Relaxed structures from a DFT study of the reaction O-Si(OMe)3* + H2O → O-Si(OH)(OMe)2* + MeOH (co-reactant's ligand exchange; following O-H* + Si(OMe)4 → O-Si(OMe)3* + MeOH; the grafted Si is bonded to one O of the surface) on α-cristobalite SiO2(101) with 4.9 single silanols per nm²

They can include metastable forms, forms that only their symmetry keeps from distorting, and reference structures, such as a clean host or a free molecule. Many lattices were held, and may come from another functional. Learned potentials proposed many of the starting structures, and made any amorphous part.

A slab (3 C, 26 H, 68 O and 33 Si atoms), relaxed in r2SCAN+rVV10 with the first 40 atoms held:
130
Lattice="12.8567 0 0 -2.0524 12.6918 0 0 0 25" pbc="T T F"
H 7.08 2.814 6
H 3.353 5.987 6
H -0.375 9.16 6
H 8.755 12.333 6
H 1.73 0.184 6.474
H 10.859 3.357 6.474
H 7.132 6.53 6.474
H 3.405 9.703 6.474
O 5.86 1.102 7.332
O 2.133 4.275 7.332
O 11.262 7.448 7.332
O 7.535 10.621 7.332
Si 6.589 2.542 7.355
Si 2.862 5.715 7.355
Si -0.866 8.888 7.355
Si 8.264 12.061 7.355
Si 2.254 0.294 7.843
O 9.266 0.518 7.774
Si 11.383 3.467 7.843
O 5.539 3.691 7.774
Si 7.656 6.64 7.843
O 1.812 6.864 7.774
Si 3.929 9.813 7.843
O 10.942 10.037 7.774
O 0 2.816 7.898
O 9.129 5.989 7.898
O 5.402 9.162 7.898
O 1.675 12.335 7.898
Si 5.232 0.017 8.345
O 2.383 1.84 8.29
Si 1.505 3.19 8.345
O 11.512 5.013 8.29
Si 10.634 6.363 8.345
O 7.785 8.186 8.29
Si 6.907 9.536 8.345
O 4.058 11.358 8.29
O 7.806 2.577 8.414
O 4.078 5.75 8.414
O 0.351 8.923 8.414
O 9.48 12.096 8.414
Si 5.382 4.894 8.846
Si 10.77 11.234 8.842
Si 9.108 1.719 8.855
O 10.41 2.676 8.865
O 6.681 5.853 8.864
Si 1.651 8.067 8.854
O 2.954 9.023 8.866
O -0.775 12.184 8.872
O 5.232 0.645 9.833
O 1.536 3.791 9.845
O 10.695 7.019 9.815
O 6.914 10.196 9.822
O 5.218 4.304 10.338
O 10.48 10.614 10.303
O 8.941 1.15 10.36
O 1.478 7.504 10.361
O 9.308 5.286 11.19
Si 4.625 0.427 11.311
Si 0.931 3.549 11.32
Si 10.044 6.725 11.254
O 5.508 8.542 11.266
Si 6.306 9.95 11.294
O 1.797 11.697 11.346
O 0.15 2.132 11.356
O 8.984 7.887 11.606
O 3.614 1.632 11.679
O -0.095 4.756 11.65
O 5.306 11.142 11.713
Si 5.751 4.547 11.848
O -0.302 10.101 11.813
Si 11.079 10.755 11.792
Si 9.472 1.339 11.882
Si 1.979 7.701 11.89
O 10.935 0.691 12.087
O 7.22 3.918 12.075
O 3.452 7.082 12.112
O 5.873 6.118 12.188
O -1.606 12.309 12.189
O 9.608 2.902 12.276
Si 8.766 4.276 12.342
O 2.078 9.261 12.318
Si 1.149 10.588 12.331
O 5.833 0.483 12.382
Si 12.49 0.999 12.397
O 2.104 3.606 12.433
O 11.204 6.757 12.384
Si 5 7.464 12.365
O 7.511 9.934 12.374
Si 8.791 9.023 12.745
Si 3.46 2.794 12.809
O 4.714 3.807 12.829
Si -0.331 5.908 12.762
O 0.941 6.904 12.848
O 10.103 9.974 12.823
Si 5.082 12.311 12.81
O 8.427 0.591 12.859
O 8.963 5.003 13.793
O 1.001 11.206 13.8
O -0.088 1.501 13.919
O 5.165 8.068 13.865
H 9.858 4.951 14.159
O -0.686 5.241 14.208
H 8.685 7.377 14.248
H 6.066 8.245 14.172
O 8.444 8.31 14.167
O 3.391 2.19 14.304
O 4.791 11.65 14.265
H 0.543 0.938 14.402
H 2.749 1.466 14.515
H -0.176 4.469 14.476
H 3.501 10.324 14.842
H 4.169 12.154 14.836
H 1.504 8.587 14.918
H 3.227 8.205 15.193
Si 1.277 11.629 15.347
O 2.109 0.191 15.363
H 4.463 0.84 15.355
O 2.732 10.196 15.429
C 2.381 8.8 15.532
O 2.594 12.608 15.595
H -1.352 10.925 15.98
O 0.657 10.696 16.536
C 1.829 0.829 16.62
H 2.206 1.856 16.607
H 2.154 8.595 16.576
H -0.889 9.354 16.67
C -0.726 10.434 16.731
H 0.747 0.849 16.779
H 2.295 0.294 17.451
H -1.027 10.779 17.724

A slab (3 C, 26 H, 68 O and 33 Si atoms), relaxed in r2SCAN+rVV10 with the first 40 atoms held:
130
Lattice="12.8567 0 0 -2.0524 12.6918 0 0 0 25" pbc="T T F"
H 7.08 2.814 6
H 3.353 5.987 6
H -0.375 9.16 6
H 8.755 12.333 6
H 1.73 0.184 6.474
H 10.859 3.357 6.474
H 7.132 6.53 6.474
H 3.405 9.703 6.474
O 5.86 1.102 7.332
O 2.133 4.275 7.332
O 11.262 7.448 7.332
O 7.535 10.621 7.332
Si 6.589 2.542 7.355
Si 2.862 5.715 7.355
Si -0.866 8.888 7.355
Si 8.264 12.061 7.355
Si 2.254 0.294 7.843
O 9.266 0.518 7.774
Si 11.383 3.467 7.843
O 5.539 3.691 7.774
Si 7.656 6.64 7.843
O 1.812 6.864 7.774
Si 3.929 9.813 7.843
O 10.942 10.037 7.774
O 0 2.816 7.898
O 9.129 5.989 7.898
O 5.402 9.162 7.898
O 1.675 12.335 7.898
Si 5.232 0.017 8.345
O 2.383 1.84 8.29
Si 1.505 3.19 8.345
O 11.512 5.013 8.29
Si 10.634 6.363 8.345
O 7.785 8.186 8.29
Si 6.907 9.536 8.345
O 4.058 11.358 8.29
O 7.806 2.577 8.414
O 4.078 5.75 8.414
O 0.351 8.923 8.414
O 9.48 12.096 8.414
Si 5.382 4.894 8.847
Si 10.771 11.234 8.842
Si 9.108 1.719 8.855
O 10.41 2.676 8.865
O 6.681 5.853 8.865
Si 1.652 8.067 8.854
O 2.954 9.023 8.866
O -0.775 12.184 8.872
O 5.231 0.646 9.832
O 1.538 3.791 9.845
O 10.693 7.018 9.815
O 6.914 10.195 9.822
O 5.219 4.302 10.338
O 10.48 10.613 10.302
O 8.939 1.15 10.358
O 1.478 7.502 10.36
O 9.307 5.285 11.193
Si 4.625 0.425 11.311
O 0.149 2.131 11.35
Si 0.931 3.547 11.319
Si 10.043 6.724 11.254
O 5.509 8.539 11.266
Si 6.306 9.948 11.295
O 1.798 11.694 11.344
O -0.096 4.754 11.65
O 8.983 7.887 11.607
O 3.611 1.628 11.681
O 5.304 11.138 11.714
Si 5.75 4.543 11.849
O -0.301 10.099 11.811
Si 11.081 10.754 11.791
Si 9.472 1.336 11.88
Si 1.98 7.698 11.889
O 10.935 0.689 12.082
O 7.219 3.916 12.078
O 3.453 7.079 12.111
O 5.873 6.115 12.189
O -1.604 12.309 12.186
O 9.608 2.899 12.276
Si 8.765 4.273 12.344
O 2.079 9.258 12.315
Si 1.151 10.585 12.329
O 5.833 0.481 12.381
Si 12.49 0.998 12.391
O 2.101 3.602 12.434
O 11.204 6.758 12.382
Si 5 7.461 12.365
O 7.51 9.933 12.375
Si 8.791 9.024 12.746
Si 3.457 2.79 12.811
O 4.711 3.804 12.829
Si -0.331 5.906 12.76
O 0.942 6.901 12.847
O 10.103 9.974 12.822
Si 5.082 12.309 12.81
O 8.428 0.587 12.856
O 8.965 4.999 13.796
O 1.005 11.201 13.798
O -0.087 1.501 13.913
O 5.165 8.067 13.864
H 9.861 4.947 14.159
O -0.689 5.241 14.206
H 6.064 8.243 14.173
O 8.446 8.312 14.169
O 3.387 2.186 14.306
H 8.69 7.381 14.254
O 4.792 11.65 14.265
H 0.545 0.936 14.394
H 2.746 1.461 14.516
H -0.176 4.472 14.478
H 3.499 10.315 14.837
H 4.171 12.151 14.839
H 1.498 8.586 14.906
H 3.219 8.193 15.181
Si 1.273 11.621 15.347
O 2.101 0.179 15.358
H 4.457 0.833 15.368
O 2.734 10.186 15.428
C 2.376 8.791 15.522
O 2.587 12.601 15.603
H -1.35 10.892 15.94
O 0.652 10.685 16.533
C 1.799 0.806 16.614
H 2.196 1.826 16.627
H 2.149 8.579 16.565
H -0.869 9.306 16.585
H 0.713 0.846 16.742
C -0.729 10.386 16.687
H 2.23 0.25 17.451
H -1.057 10.691 17.685

A slab (3 C, 26 H, 68 O and 33 Si atoms), relaxed in r2SCAN+rVV10 with the first 40 atoms held:
130
Lattice="12.8567 0 0 -2.0524 12.6918 0 0 0 25" pbc="T T F"
H 7.08 2.814 6
H 3.353 5.987 6
H -0.375 9.16 6
H 8.755 12.333 6
H 1.73 0.184 6.474
H 10.859 3.357 6.474
H 7.132 6.53 6.474
H 3.405 9.703 6.474
O 5.86 1.102 7.332
O 2.133 4.275 7.332
O 11.262 7.448 7.332
O 7.535 10.621 7.332
Si 6.589 2.542 7.355
Si 2.862 5.715 7.355
Si -0.866 8.888 7.355
Si 8.264 12.061 7.355
Si 2.254 0.294 7.843
O 9.266 0.518 7.774
Si 11.383 3.467 7.843
O 5.539 3.691 7.774
Si 7.656 6.64 7.843
O 1.812 6.864 7.774
Si 3.929 9.813 7.843
O 10.942 10.037 7.774
O 0 2.816 7.898
O 9.129 5.989 7.898
O 5.402 9.162 7.898
O 1.675 12.335 7.898
Si 5.232 0.017 8.345
O 2.383 1.84 8.29
Si 1.505 3.19 8.345
O 11.512 5.013 8.29
Si 10.634 6.363 8.345
O 7.785 8.186 8.29
Si 6.907 9.536 8.345
O 4.058 11.358 8.29
O 7.806 2.577 8.414
O 4.078 5.75 8.414
O 0.351 8.923 8.414
O 9.48 12.096 8.414
Si 9.106 1.72 8.85
Si 5.381 4.891 8.846
Si 10.772 11.235 8.844
O 10.41 2.675 8.865
O 6.679 5.852 8.866
Si 1.652 8.068 8.855
O 2.956 9.02 8.867
O -0.775 12.185 8.871
O 5.249 0.642 9.837
O 1.542 3.798 9.842
O 10.694 7.016 9.816
O 6.912 10.182 9.827
O 8.913 1.152 10.344
O 5.209 4.287 10.332
O 10.497 10.619 10.311
O 1.471 7.515 10.367
O 9.288 5.289 11.184
Si 4.632 0.384 11.307
O 0.13 2.125 11.302
Si 0.925 3.535 11.308
Si 10.035 6.722 11.252
O 5.503 8.528 11.278
Si 6.29 9.948 11.296
O 1.788 11.656 11.265
O 8.981 7.891 11.601
O 3.608 1.58 11.684
O -0.096 4.743 11.652
O 5.29 11.14 11.697
Si 5.737 4.507 11.845
Si 11.063 10.768 11.813
Si 9.447 1.339 11.862
Si 1.959 7.702 11.901
O -0.319 10.116 11.888
O 10.909 0.675 12.029
O 7.213 3.898 12.069
O 3.434 7.082 12.122
O 5.847 6.082 12.183
O -1.632 12.323 12.213
O 9.612 2.902 12.254
Si 8.757 4.267 12.332
O 2.056 9.257 12.345
Si 1.16 10.603 12.318
O 5.795 0.392 12.422
Si 12.451 1.015 12.357
O 2.091 3.556 12.428
O 11.193 6.744 12.384
Si 4.989 7.433 12.351
O 7.491 9.925 12.38
Si 8.773 9.019 12.745
O 8.402 0.612 12.839
Si 3.446 2.743 12.808
O 4.705 3.752 12.823
Si -0.342 5.892 12.762
O 10.079 9.978 12.831
Si 5.094 12.283 12.848
O 0.926 6.893 12.851
O 1.108 11.341 13.747
O 8.953 4.992 13.785
O -0.159 1.572 13.865
O 5.176 8.01 13.871
H 9.847 4.933 14.153
O -0.698 5.22 14.206
H 8.686 7.365 14.242
H 6.085 8.185 14.161
O 8.42 8.29 14.16
O 3.363 2.144 14.311
O 4.996 11.707 14.335
H 0.399 0.966 14.386
H -0.226 4.414 14.442
H 2.614 1.569 14.543
H 4.31 11.049 14.611
H 3.919 9.042 14.664
H -0.781 9.306 15.008
H 0.902 8.704 15.068
O 3.416 9.717 15.158
Si 0.929 11.691 15.304
O 1.728 0.106 15.35
H 4.599 0.496 15.558
C 0.098 9.167 15.647
O 2.225 12.382 15.98
O 0.54 10.409 16.201
H 0.444 1.188 16.544
H -0.172 8.512 16.476
C 3.738 9.543 16.542
C 1.32 0.549 16.664
H 4.817 9.635 16.711
H 3.395 8.567 16.9
H 2.124 1.115 17.14
H 3.224 10.329 17.091
H -0.995 12.382 17.285

A slab (3 C, 26 H, 68 O and 33 Si atoms), relaxed in r2SCAN+rVV10 with the first 40 atoms held:
130
Lattice="12.8567 0 0 -2.0524 12.6918 0 0 0 25" pbc="T T F"
H 7.08 2.814 6
H 3.353 5.987 6
H -0.375 9.16 6
H 8.755 12.333 6
H 1.73 0.184 6.474
H 10.859 3.357 6.474
H 7.132 6.53 6.474
H 3.405 9.703 6.474
O 5.86 1.102 7.332
O 2.133 4.275 7.332
O 11.262 7.448 7.332
O 7.535 10.621 7.332
Si 6.589 2.542 7.355
Si 2.862 5.715 7.355
Si -0.866 8.888 7.355
Si 8.264 12.061 7.355
Si 2.254 0.294 7.843
O 9.266 0.518 7.774
Si 11.383 3.467 7.843
O 5.539 3.691 7.774
Si 7.656 6.64 7.843
O 1.812 6.864 7.774
Si 3.929 9.813 7.843
O 10.942 10.037 7.774
O 0 2.816 7.898
O 9.129 5.989 7.898
O 5.402 9.162 7.898
O 1.675 12.335 7.898
Si 5.232 0.017 8.345
O 2.383 1.84 8.29
Si 1.505 3.19 8.345
O 11.512 5.013 8.29
Si 10.634 6.363 8.345
O 7.785 8.186 8.29
Si 6.907 9.536 8.345
O 4.058 11.358 8.29
O 7.806 2.577 8.414
O 4.078 5.75 8.414
O 0.351 8.923 8.414
O 9.48 12.096 8.414
Si 10.776 11.24 8.842
Si 9.111 1.722 8.853
O 10.41 2.679 8.864
Si 5.377 4.892 8.858
O 6.681 5.847 8.865
Si 1.645 8.064 8.85
O 2.954 9.015 8.87
O -0.771 12.186 8.87
O 5.262 0.623 9.849
O 1.542 3.859 9.805
O 10.69 7.015 9.816
O 6.922 10.132 9.851
O 1.385 7.49 10.337
O 10.517 10.666 10.328
O 8.966 1.153 10.359
O 5.197 4.312 10.358
O 0.205 2.097 11.205
Si 0.915 3.552 11.249
O 9.252 5.312 11.189
Si 4.661 0.353 11.324
Si 10.039 6.725 11.254
Si 6.325 9.891 11.333
O 1.85 11.61 11.295
O 5.536 8.486 11.372
O -0.16 4.698 11.618
O 9.014 7.917 11.616
O 3.624 1.533 11.704
O 5.338 11.113 11.705
Si 1.945 7.611 11.849
Si -1.751 10.827 11.82
Si 9.486 1.371 11.88
Si 5.699 4.504 11.89
O 3.416 6.97 11.912
O -0.29 10.146 11.88
O 10.962 0.759 12.12
O 7.186 3.9 12.09
O 9.591 2.936 12.269
O 2.104 3.615 12.335
Si 8.724 4.296 12.343
O 5.797 6.057 12.307
O 2.064 9.163 12.314
Si 1.212 10.531 12.314
O -1.586 12.374 12.253
O 5.829 0.353 12.446
Si 12.522 1.084 12.358
O 11.199 6.729 12.381
Si 4.898 7.404 12.41
O 7.528 9.908 12.426
O 8.446 0.602 12.839
Si 3.382 2.727 12.781
O 4.69 3.677 12.849
Si -0.359 5.839 12.751
O 0.935 6.806 12.83
Si 8.852 9.045 12.76
O 10.117 10.048 12.836
Si 5.148 12.268 12.828
O -0.074 1.773 13.813
O 8.921 5.031 13.791
O 1.195 11.184 13.792
O 4.772 7.96 13.9
H 0.86 1.824 14.086
H 9.821 4.991 14.149
O 2.922 2.139 14.218
O -0.725 5.135 14.176
H 8.658 7.366 14.225
O 8.687 8.334 14.221
H -0.382 4.245 14.323
O 5.106 11.661 14.33
H 5.439 8.47 14.435
H 3.439 1.412 14.638
H 4.343 11.155 14.677
H 6.255 10.282 15.074
H 7.269 9.107 15.179
H -1.198 10.67 15.193
Si 1.697 11.322 15.313
O 4.211 0.194 15.446
H 2.692 8.405 15.366
O 6.37 9.383 15.426
O 3.023 10.447 15.647
H -1.052 12.234 16.038
C -0.859 11.159 16.111
C 2.991 9.095 16.156
O 0.529 10.899 16.342
H 5.996 0.314 16.5
H 4.977 1.779 16.492
H 4.003 8.851 16.475
C 4.973 0.69 16.559
H 2.3 9.039 16.998
H -1.414 10.755 16.956
H 4.516 0.386 17.505

A slab (3 C, 26 H, 68 O and 33 Si atoms), relaxed in r2SCAN+rVV10 with the first 40 atoms held:
130
Lattice="12.8567 0 0 -2.0524 12.6918 0 0 0 25" pbc="T T F"
H 7.08 2.814 6
H 3.353 5.987 6
H -0.375 9.16 6
H 8.755 12.333 6
H 1.73 0.184 6.474
H 10.859 3.357 6.474
H 7.132 6.53 6.474
H 3.405 9.703 6.474
O 5.86 1.102 7.332
O 2.133 4.275 7.332
O 11.262 7.448 7.332
O 7.535 10.621 7.332
Si 6.589 2.542 7.355
Si 2.862 5.715 7.355
Si -0.866 8.888 7.355
Si 8.264 12.061 7.355
Si 2.254 0.294 7.843
O 9.266 0.518 7.774
Si 11.383 3.467 7.843
O 5.539 3.691 7.774
Si 7.656 6.64 7.843
O 1.812 6.864 7.774
Si 3.929 9.813 7.843
O 10.942 10.037 7.774
O 0 2.816 7.898
O 9.129 5.989 7.898
O 5.402 9.162 7.898
O 1.675 12.335 7.898
Si 5.232 0.017 8.345
O 2.383 1.84 8.29
Si 1.505 3.19 8.345
O 11.512 5.013 8.29
Si 10.634 6.363 8.345
O 7.785 8.186 8.29
Si 6.907 9.536 8.345
O 4.058 11.358 8.29
O 7.806 2.577 8.414
O 4.078 5.75 8.414
O 0.351 8.923 8.414
O 9.48 12.096 8.414
Si 9.103 1.72 8.848
Si 5.381 4.893 8.847
O 10.41 2.671 8.866
O 6.681 5.851 8.865
Si 1.65 8.065 8.854
O 2.954 9.02 8.869
Si 10.773 11.24 8.851
O -0.77 12.183 8.869
O 5.264 0.628 9.845
O 1.556 3.795 9.84
O 10.692 7.01 9.82
O 6.928 10.17 9.829
O 8.87 1.152 10.337
O 5.205 4.302 10.337
O 10.506 10.692 10.347
O 1.457 7.489 10.355
O 9.286 5.275 11.186
O 5.491 8.496 11.244
O 1.781 11.64 11.248
Si 4.641 0.359 11.309
O 0.161 2.076 11.262
Si 0.923 3.503 11.293
Si 10.041 6.706 11.257
Si 6.289 9.906 11.284
O -0.114 4.7 11.624
O 8.993 7.878 11.614
O 3.636 1.564 11.694
O 5.284 11.104 11.665
Si 9.427 1.325 11.846
Si 5.726 4.518 11.854
Si 1.945 7.655 11.89
O -0.345 10.172 11.937
Si 11.036 10.828 11.866
O 10.89 0.661 11.955
O 7.2 3.9 12.075
O 3.426 7.059 12.109
O 5.835 6.084 12.226
O 9.586 2.883 12.259
Si 8.747 4.258 12.334
O 2.022 9.216 12.322
Si 1.166 10.585 12.302
O 5.786 0.324 12.45
Si 12.398 1.066 12.38
O 2.084 3.543 12.421
O 11.202 6.712 12.385
Si 4.972 7.441 12.364
O 7.468 9.88 12.391
O -1.682 12.359 12.37
O 8.395 0.578 12.831
Si 3.433 2.734 12.8
O 4.693 3.746 12.819
Si -0.348 5.83 12.757
O 0.919 6.84 12.846
Si 8.771 9.002 12.759
O 10.051 9.992 12.845
Si 5.108 12.23 12.824
O 12.456 1.823 13.803
O 8.948 4.982 13.787
O 1.206 11.278 13.762
O 5.135 8.081 13.85
H 9.843 4.923 14.153
O -0.688 5.11 14.178
H 8.668 7.333 14.234
H 6.038 8.256 14.151
O 8.457 8.274 14.181
O 3.221 2.134 14.291
H -0.424 4.182 14.263
O 5.062 11.605 14.308
H 0.071 1.419 14.579
H 3.824 1.436 14.623
H 4.423 10.921 14.559
H 2.1 8.377 14.989
H -1.186 10.559 14.998
Si 1.694 11.308 15.292
H 1.879 1.551 15.375
O 4.37 0.091 15.565
O 2.878 10.23 15.574
O 1.122 1.118 15.815
C 2.629 8.838 15.828
H -0.358 9.199 15.799
H 3.593 8.346 15.939
C -0.698 10.232 15.92
H 1.453 0.247 16.078
O 0.394 11.104 16.253
H 4.166 12.659 16.499
C 5.239 0.42 16.662
H 5.335 1.505 16.686
H 2.043 8.724 16.744
H -1.414 10.275 16.74
H 4.811 0.075 17.607

A slab (3 C, 26 H, 68 O and 33 Si atoms), relaxed in r2SCAN+rVV10 with the first 40 atoms held:
130
Lattice="12.8567 0 0 -2.0524 12.6918 0 0 0 25" pbc="T T F"
H 7.08 2.814 6
H 3.353 5.987 6
H -0.375 9.16 6
H 8.755 12.333 6
H 1.73 0.184 6.474
H 10.859 3.357 6.474
H 7.132 6.53 6.474
H 3.405 9.703 6.474
O 5.86 1.102 7.332
O 2.133 4.275 7.332
O 11.262 7.448 7.332
O 7.535 10.621 7.332
Si 6.589 2.542 7.355
Si 2.862 5.715 7.355
Si -0.866 8.888 7.355
Si 8.264 12.061 7.355
Si 2.254 0.294 7.843
O 9.266 0.518 7.774
Si 11.383 3.467 7.843
O 5.539 3.691 7.774
Si 7.656 6.64 7.843
O 1.812 6.864 7.774
Si 3.929 9.813 7.843
O 10.942 10.037 7.774
O 0 2.816 7.898
O 9.129 5.989 7.898
O 5.402 9.162 7.898
O 1.675 12.335 7.898
Si 5.232 0.017 8.345
O 2.383 1.84 8.29
Si 1.505 3.19 8.345
O 11.512 5.013 8.29
Si 10.634 6.363 8.345
O 7.785 8.186 8.29
Si 6.907 9.536 8.345
O 4.058 11.358 8.29
O 7.806 2.577 8.414
O 4.078 5.75 8.414
O 0.351 8.923 8.414
O 9.48 12.096 8.414
Si 9.102 1.72 8.845
Si 5.38 4.893 8.845
O 10.41 2.67 8.866
O 6.68 5.851 8.865
Si 1.651 8.064 8.856
O 2.953 9.02 8.868
Si 10.773 11.241 8.855
O -0.768 12.182 8.869
O 1.577 3.799 9.837
O 10.694 7.009 9.821
O 6.927 10.175 9.827
O 5.261 0.613 9.852
O 8.856 1.154 10.331
O 5.202 4.292 10.332
O 1.46 7.485 10.357
O 10.505 10.716 10.36
O 0.192 2.05 11.222
O 9.271 5.283 11.181
O 5.485 8.503 11.235
Si 4.654 0.345 11.323
Si 0.934 3.487 11.28
Si 10.044 6.704 11.259
Si 6.286 9.911 11.282
O 1.797 11.626 11.292
O -0.121 4.671 11.6
O 9.01 7.884 11.622
O 3.645 1.552 11.7
O 5.289 11.113 11.67
Si 9.426 1.332 11.833
Si 5.723 4.515 11.846
O 10.891 0.67 11.918
Si 1.942 7.639 11.896
O -0.353 10.188 11.944
Si 11.031 10.845 11.884
O 7.194 3.891 12.073
O 3.43 7.058 12.115
O 9.589 2.89 12.243
O 5.84 6.083 12.201
Si 8.74 4.259 12.327
O 2 9.194 12.344
Si 1.158 10.572 12.336
Si 12.39 1.081 12.355
O 2.08 3.521 12.426
O 11.207 6.684 12.384
Si 4.98 7.442 12.355
O 7.468 9.881 12.385
O -1.694 12.375 12.408
O 5.802 0.332 12.46
Si -0.345 5.793 12.744
O 8.411 0.585 12.831
Si 3.44 2.725 12.798
O 4.686 3.753 12.817
O 0.925 6.796 12.839
Si 8.771 9.009 12.762
Si 5.123 12.236 12.836
O 10.044 10.004 12.856
O 12.375 1.913 13.742
O 8.938 4.976 13.784
O 5.17 8.068 13.841
O 1.18 11.24 13.806
H -0.542 4.064 14.109
H 9.836 4.928 14.143
O -0.665 5.028 14.15
H 6.077 8.252 14.123
H 8.664 7.343 14.241
O 8.439 8.28 14.181
O 3.239 2.122 14.292
O 5.099 11.618 14.319
H 0.073 1.713 14.539
H 3.783 1.364 14.615
H 4.436 10.969 14.612
H 2.374 8.323 14.998
H -1.105 10.623 15.154
H 1.909 1.983 15.344
Si 1.743 11.237 15.315
O 4.364 0.064 15.525
O 3.011 10.241 15.532
O 1.092 1.735 15.836
C 2.848 8.843 15.835
H 3.839 8.424 15.988
C -0.817 10.949 16.158
H -1.118 11.989 16.303
H 0.917 2.461 16.442
O 0.594 10.803 16.357
H 6.187 0.035 16.515
C 5.18 0.434 16.648
H 5.218 1.523 16.68
H 2.237 8.728 16.732
H -1.317 10.315 16.891
H 4.744 0.061 17.579

A slab (3 C, 26 H, 68 O and 33 Si atoms), relaxed in r2SCAN+rVV10 with the first 40 atoms held:
130
Lattice="12.8567 0 0 -2.0524 12.6918 0 0 0 25" pbc="T T F"
H 7.08 2.814 6
H 3.353 5.987 6
H -0.375 9.16 6
H 8.755 12.333 6
H 1.73 0.184 6.474
H 10.859 3.357 6.474
H 7.132 6.53 6.474
H 3.405 9.703 6.474
O 5.86 1.102 7.332
O 2.133 4.275 7.332
O 11.262 7.448 7.332
O 7.535 10.621 7.332
Si 6.589 2.542 7.355
Si 2.862 5.715 7.355
Si -0.866 8.888 7.355
Si 8.264 12.061 7.355
Si 2.254 0.294 7.843
O 9.266 0.518 7.774
Si 11.383 3.467 7.843
O 5.539 3.691 7.774
Si 7.656 6.64 7.843
O 1.812 6.864 7.774
Si 3.929 9.813 7.843
O 10.942 10.037 7.774
O 0 2.816 7.898
O 9.129 5.989 7.898
O 5.402 9.162 7.898
O 1.675 12.335 7.898
Si 5.232 0.017 8.345
O 2.383 1.84 8.29
Si 1.505 3.19 8.345
O 11.512 5.013 8.29
Si 10.634 6.363 8.345
O 7.785 8.186 8.29
Si 6.907 9.536 8.345
O 4.058 11.358 8.29
O 7.806 2.577 8.414
O 4.078 5.75 8.414
O 0.351 8.923 8.414
O 9.48 12.096 8.414
Si 9.103 1.719 8.845
Si 5.383 4.893 8.848
Si 10.772 11.237 8.848
O 10.411 2.669 8.867
O 6.681 5.852 8.866
Si 1.652 8.066 8.853
O 2.954 9.023 8.867
O -0.774 12.186 8.87
O 5.262 0.641 9.842
O 1.512 3.781 9.849
O 10.703 7.024 9.813
O 6.934 10.183 9.823
O 8.863 1.142 10.327
O 5.222 4.298 10.343
O 10.507 10.648 10.327
O 1.484 7.489 10.356
O 9.363 5.262 11.187
O 5.541 8.494 11.248
Si 4.668 0.374 11.318
Si 0.955 3.556 11.346
Si 10.072 6.714 11.258
Si 6.319 9.913 11.287
O 1.794 11.668 11.266
O 0.23 2.12 11.47
O 8.994 7.858 11.619
O 3.667 1.577 11.731
O -0.071 4.751 11.704
O 5.305 11.097 11.685
Si 9.468 1.298 11.819
Si 5.792 4.514 11.845
Si 11.073 10.784 11.833
O 10.927 0.614 11.864
Si 2.001 7.681 11.879
O -0.305 10.129 11.875
O 7.269 3.899 12.04
O 3.475 7.064 12.099
O 9.649 2.854 12.228
O 5.887 6.079 12.214
Si 8.82 4.233 12.321
O 2.098 9.248 12.286
Si 1.184 10.579 12.287
O -1.634 12.321 12.296
O 5.831 0.342 12.439
Si 12.4 0.992 12.419
O 2.191 3.657 12.39
O 11.232 6.764 12.382
Si 5.023 7.435 12.363
O 7.514 9.902 12.378
O 8.45 0.565 12.827
Si 3.49 2.783 12.794
O 4.792 3.732 12.843
Si -0.31 5.92 12.804
Si 8.797 9 12.752
O 10.102 9.957 12.833
Si 5.143 12.239 12.831
O 0.973 6.907 12.859
O 9.018 4.93 13.786
O 1.159 11.235 13.764
O 5.194 8.056 13.854
O 12.263 1.452 13.953
H 9.919 4.887 14.142
H 6.1 8.231 14.146
O 8.45 8.292 14.179
O 3.166 2.242 14.294
O -0.664 5.301 14.259
H 8.726 7.372 14.276
O 5.087 11.644 14.325
H -0.033 2.119 14.391
H -0.04 4.656 14.647
H 4.411 11.009 14.612
H 3.622 1.446 14.663
H 1.817 2.953 15.021
H 2.294 8.423 14.997
H -1.278 10.715 15.207
O 0.926 3.282 15.302
Si 1.681 11.307 15.281
O 4.284 0.148 15.456
O 2.938 10.325 15.587
C 2.769 8.92 15.848
H -0.981 12.364 15.799
H 3.759 8.493 15.991
C -0.881 11.3 16.041
H 0.869 3.146 16.252
O 0.483 10.946 16.303
H 6.142 0.155 16.379
C 5.135 0.542 16.545
H 5.161 1.632 16.561
H 2.158 8.781 16.742
H -1.457 11.082 16.939
H 4.741 0.174 17.496
